Calculated properties

Crystal, System, Method, Remark, Result
short-circuited Pt(111)/wurtzite AlN(0001)/Pt(111) capacitor, "8 cation planes thick, fcc Pt strained to fit the film, abrupt single-domain model, with 2/3 N added for each outermost cation at its top interface, polarized toward the top interface", r2SCAN+rVV10, not checked against measurements; an electrode reconstructed, out-of-plane polarization change ΔPz from the layered hexagonal phase to the film-center structure at zero field 134.6 μC/cm²; electric flux density D at mid-thickness of the film 134.0 μC/cm²; mid-film ε⊥ (vs. bulk clamped to the film's in-plane lattice) 0.0 %
"Ru/o-HfO2/Ru stack in short circuit ((111)-oriented Pca2_1 film, (0001)-oriented metal)", "6 cation planes thick, hcp Ru strained to fit the film, abrupt single-domain model, polarization counted from cubic fluorite, with 1/2 H added for each outermost cation at its top interface, polarized toward the top interface", r2SCAN+rVV10, not checked against measurements, "zero-field out-of-plane polarisation of the structure at the film centre, referenced to the cubic fluorite phase 33.8 μC/cm²; electric flux density D at mid-thickness of the film 34.1 μC/cm²; mid-film ε⊥ (vs. bulk clamped to the film's in-plane lattice) 0.0 %; mean out-of-plane polar cation–anion off-centring in the bulk material 0.17 Å"
short-circuited TiN(111)/Pca2_1-HfO2(001)/TiN(111) heterostructure with each electrode terminated by its Ti plane, "8 cation planes thick, rock-salt TiN strained to fit the film, abrupt single-domain model, polarization counted from cubic fluorite, with 1/2 F added for each outermost cation at its top interface, polarized away from the top interface", r2SCAN+rVV10, not checked against measurements, "zero-field out-of-plane polarisation of the structure at the film centre, referenced to the cubic fluorite phase 54.4 μC/cm²; electric flux density D at mid-thickness of the film 54.3 μC/cm²; mid-film ε⊥ (vs. bulk clamped to the film's in-plane lattice) -0.1 %; mean out-of-plane polar cation–anion off-centring in the bulk material 0.29 Å"
short-circuited HfN(111)/Pca2_1-ZrO2(001)/HfN(111) heterostructure with each electrode terminated by its N plane, "8 cation layers, rock-salt HfN strained to match the film, abrupt interfaces, single domain, polarization referenced to cubic fluorite", r2SCAN+rVV10, not checked against measurements; an electrode reconstructed, "zero-field out-of-plane polarisation of the structure at the film centre, referenced to the cubic fluorite phase 57.0 μC/cm²; electric flux density D at mid-thickness of the film 57.2 μC/cm²; mid-film ε⊥ (vs. bulk clamped to the film's in-plane lattice) -0.7 %"